DFT results

## m-HfO2, La_Hf–Cu_i pair, charge -1, spin 1/2, about C1 symmetry, nucleus: O with 4 Hf at 2.10 to 2.26 Å, 2.88 Å from the atom with the most spin
DFT-HSE06 results
remark: this charge is never the stable one
oxygen-17 hyperfine interaction tensor eigenvalue closest to zero: -8.33 MHz
intermediate-magnitude principal value of the ¹⁷O hyperfine tensor: -8.45 MHz
largest-magnitude principal value of the ¹⁷O hyperfine tensor: -31.3 MHz
core-polarization contribution to the ¹⁷O isotropic hyperfine coupling constant: 5.68 MHz

## C-type Y2O3, Ge_Y–O_i pair, charge +2, spin 1/2, on the Y site with 6 O at a mean 2.28 Å, about C1 symmetry, nucleus: O with 4 Y at 2.23 to 2.34 Å, 2.73 Å from the atom with the most spin
DFT-HSE06 results
oxygen-17 hyperfine interaction tensor eigenvalue closest to zero: -0.28 MHz
intermediate-magnitude principal value of the ¹⁷O hyperfine tensor: -0.35 MHz
largest-magnitude principal value of the ¹⁷O hyperfine tensor: -32.0 MHz
core-polarization contribution to the ¹⁷O isotropic hyperfine coupling constant: 8.94 MHz

## α-Al2O3, Ta_Al, charge -3, spin 1/2, about C1 symmetry, nucleus: O with 3 Al at 1.80 to 2.10 Å and 1 Ta at 2.15 Å, 2.15 Å from the atom with the most spin
DFT-HSE06 results
remark: this charge is never the stable one
oxygen-17 hyperfine interaction tensor eigenvalue closest to zero: -8.50 MHz
intermediate-magnitude principal value of the ¹⁷O hyperfine tensor: -9.53 MHz
largest-magnitude principal value of the ¹⁷O hyperfine tensor: -28.8 MHz
core-polarization contribution to the ¹⁷O isotropic hyperfine coupling constant: 4.38 MHz

## periclase (MgO), Ga_Mg–Ti_Mg pair, charge -1, spin 1, about C2v symmetry, nucleus: O with 5 Mg at 2.08 to 2.12 Å and 1 Ti at 2.28 Å, 2.28 Å from the atom with the most spin, mean of 2 alike
DFT-HSE06 results
oxygen-17 hyperfine interaction tensor eigenvalue closest to zero: -1.01 MHz
intermediate-magnitude principal value of the ¹⁷O hyperfine tensor: 1.80 MHz
largest-magnitude principal value of the ¹⁷O hyperfine tensor: 2.20 MHz
core-polarization contribution to the ¹⁷O isotropic hyperfine coupling constant: 0.14 MHz

## monoclinic Ga2O3, K_Ga, charge -1, spin 1/2, on the Ga site with 6 O at a mean 2.00 Å, about C1 symmetry, nucleus: O with 2 Ga at 1.91 to 2.08 Å and 1 K at 2.35 Å, with the most spin
DFT-HSE06 results
remark: this charge is never the stable one
oxygen-17 hyperfine interaction tensor eigenvalue closest to zero: 62.2 MHz
intermediate-magnitude principal value of the ¹⁷O hyperfine tensor: 64.6 MHz
largest-magnitude principal value of the ¹⁷O hyperfine tensor: -314 MHz
core-polarization contribution to the ¹⁷O isotropic hyperfine coupling constant: 108 MHz

## HfZrO4 [Pc], Sc on Hf's site next to a vacancy of O, polar orthorhombic phase, Hf and Zr in alternate (001) planes, charge +2, spin 1/2, on the O site with 2 Hf and 1 Zr at a mean 2.11 Å, about C1 symmetry, nucleus: O with 2 Hf at 2.14 to 2.21 Å and 2 Zr at 2.20 to 2.22 Å, 2.72 Å from the atom with the most spin
DFT-HSE06 results
oxygen-17 hyperfine interaction tensor eigenvalue closest to zero: 1.52 MHz
intermediate-magnitude principal value of the ¹⁷O hyperfine tensor: 1.53 MHz
largest-magnitude principal value of the ¹⁷O hyperfine tensor: -9.68 MHz
core-polarization contribution to the ¹⁷O isotropic hyperfine coupling constant: 2.83 MHz